r2SCAN meta-GGA predicts that VAl12 (space group Im-3) has a reflectance (λ = 450 nm) of 74 %, a reflectance (λ = 550 nm) of 73 %, a reflectance (λ = 633 nm) of 74 % and a reflectance (λ = 650 nm) of 74 %.

r2SCAN+rVV10 gives NbH<sub>10</sub>C<sub>4</sub>OS<sub>2</sub>Cl<sub>3</sub> (space group P1, triclinic) an E<sub>form</sub> of -0.6 eV per atom.

r2SCAN+rVV10 predicts that Rb2Ag2SeS (space group Amm2) has an electron band mass of 0.52 mₑ.

r2SCAN meta-GGA gives Sc<sub>3</sub>S<sub>4</sub> (space group I4/mmm, tetragonal) a density of states at the Fermi energy of 0.26 per eV per atom.

r2SCAN+rVV10 predicts that La<sub>6</sub>PtBi<sub>2</sub> (space group P-62m, hexagonal) has a Fermi-level DOS projected onto La 5d orbitals (per eV per La atom) of 0.78, a Fermi-level DOS projected onto La 4f orbitals (per eV per La atom) of 0.076, a Fermi-level DOS projected onto Pt 5d orbitals (per eV per Pt atom) of 0.11, a Fermi-level DOS projected onto Bi 6s orbitals (per eV per Bi atom) of 0.013 and a Fermi-level DOS projected onto Bi 6p orbitals (per eV per Bi atom) of 0.11.

r2SCAN meta-GGA predicts that rock-salt YSe (space group Fm-3m) has a 4d orbital population per Y atom (occupied states) of 2.2, a 4p orbital population per Se atom (occupied states) of 4.6 and an occupied Se 4p band centre relative to E<sub>F</sub> of -5.33 eV.

r2SCAN meta-GGA gives Sm<sub>4</sub>Co<sub>3</sub>Ga<sub>16</sub> (space group P4/mmm, tetragonal) a second-order elastic constant C<sub>11</sub> of 182 GPa, a second-order elastic constant C<sub>12</sub> of 62.0 GPa, a second-order elastic constant C<sub>13</sub> of 44.9 GPa, a second-order elastic constant C<sub>33</sub> of 182 GPa, a second-order elastic constant C<sub>44</sub> of 59.5 GPa and a second-order elastic constant C<sub>66</sub> of 81.8 GPa.

r2SCAN meta-GGA gives Zr2Ru5Si2Sb (space group P4/mbm) a density of states at the Fermi energy of 0.32 per eV per atom.

r2SCAN+rVV10 predicts that KHSO<sub>5</sub>·H<sub>2</sub>O (space group C2/c, monoclinic) has an electron effective mass along [010] of 3.5 mₑ and an electron effective mass along [001] of 4.5 mₑ.

r2SCAN meta-GGA gives Ti<sub>2</sub>MnCo<sub>3</sub> (space group Cmmm, orthorhombic) a volume of 13 Å³ per atom.

r2SCAN meta-GGA gives Y<sub>3</sub>Ni<sub>2</sub>Pd (space group P4/mmm, tetragonal) an unscreened plasma energy of the conduction electrons of 5.82 eV, a ħω of the lowest plasmon of 10.51 eV, a plasmonic quality factor −ε<sub>1</sub>/ε<sub>2</sub> at 633 nm of 0.31, a percentage of solar radiation absorbed by an opaque slab of 41 %, a daylight transmittance of a 10 nm film of 41 % and a spectral width of the hyperbolic regime of 0.00 eV.

r2SCAN+rVV10 gives RbHgSb (space group P63/mmc) a Fermi-level DOS projected onto Hg 5d orbitals (per eV per Hg atom) of 0.006, a Fermi-level DOS projected onto Sb 5s orbitals (per eV per Sb atom) of 0.00 and a Fermi-level DOS projected onto Sb 5p orbitals (per eV per Sb atom) of 0.074.

r2SCAN meta-GGA predicts that TaCoNiZn (space group F-43m) has a Fermi-level DOS projected onto Ta 5d orbitals (per eV per Ta atom) of 0.38, a Fermi-level DOS projected onto Co 3d orbitals (per eV per Co atom) of 0.10, a Fermi-level DOS projected onto Ni 3d orbitals (per eV per Ni atom) of 0.19 and a Fermi-level DOS projected onto Zn 3d orbitals (per eV per Zn atom) of 0.007.

r2SCAN meta-GGA predicts that Ba<sub>2</sub>LaAg<sub>3</sub>O<sub>6</sub> (space group P4/mmm, tetragonal) has an avg. Bader vol. (Ag) of 20.2 Å3, an avg. Bader vol. (Ba) of 26.3 Å3, an avg. Bader vol. (La) of 17.4 Å3 and an avg. Bader vol. (O) of 13.5 Å3.

r2SCAN meta-GGA predicts that CA6 (space group P6<sub>3</sub>mc, hexagonal) has an avg. Bader vol. (Ca) of 12.4 Å3, an avg. Bader vol. (Al) of 3.2 Å3 and an avg. Bader vol. (O) of 12.7 Å3.

r2SCAN meta-GGA gives Y2Ir2Sn (space group Immm) a computed E<sub>gap</sub> of 0.0 eV.

r2SCAN meta-GGA gives SrMn<sub>2</sub>P<sub>2</sub> (space group I4/mmm, tetragonal) a VB1–VB2 splitting in the spin channel of the VBM of 0.14 eV.

r2SCAN shifted to the HSE06 gap + spin-orbit coupling predicts that Na<sub>2</sub>TlAcBr<sub>6</sub> (space group R3, rhombohedral) has a static refractive index n(0) of 1.83, an ε<sub>inf</sub> of 3.36, a n(589 nm) of 1.88, an optical birefringence (λ → ∞) of 0.026, a birefringence value (Δn) at λ = 589 nm of 0.029 and a ν<sub>d</sub> of 24.

r2SCAN+rVV10 gives C12H9ClFNO3 (space group P-1) an E<sub>form</sub> of -0.4 eV per atom.

r2SCAN+rVV10 gives Sc5MgSb6 (space group C2/m) an unscreened plasma energy of the conduction electrons of 2.77 eV, a ħω of the lowest plasmon of 15.44 eV, a percentage of solar radiation absorbed by an opaque slab of 55 %, a daylight transmittance of a 10 nm film of 30 %, a spectral width of the hyperbolic regime of 0.00 eV and a ⟨ε<sub>2</sub>^inter⟩ (800–2500 nm) of 16.

r2SCAN meta-GGA predicts that Ca<sub>3</sub>Mg (space group P6<sub>3</sub>/mmc, hexagonal) has an unscreened plasma energy of the conduction electrons of 3.37 eV, a minimum unscreened plasma energy over polarizations of 3.05 eV, a ħω of the lowest plasmon of 8.99 eV, a plasmonic quality factor −ε<sub>1</sub>/ε<sub>2</sub> at 633 nm of 2.1, a percentage of solar radiation absorbed by an opaque slab of 25 % and a daylight transmittance of a 10 nm film of 61 %.

r2SCAN+rVV10 predicts that Sr<sub>2</sub>C<sub>2</sub>I (space group P-1, triclinic) has a distance between nearest carbon atoms of 1.28 angstrom, a d<sub>NN</sub>(Sr–C) of 2.57 angstrom and a d<sub>NN</sub>(Sr–I) of 3.39 angstrom.

r2SCAN+U gives Na<sub>4</sub>CoO<sub>4</sub> (space group P-1, triclinic) a second-order elastic constant C<sub>45</sub> of 0.7 GPa, a second-order elastic constant C<sub>46</sub> of 4.8 GPa and a second-order elastic constant C<sub>56</sub> of -1.8 GPa.

r2SCAN+U gives SrMn<sub>2</sub>(P<sub>2</sub>O<sub>7</sub>)<sub>2</sub> (space group P-1, triclinic) a second-order elastic constant C<sub>45</sub> of 0.0 GPa, a second-order elastic constant C<sub>46</sub> of 2.3 GPa and a second-order elastic constant C<sub>56</sub> of 1.9 GPa.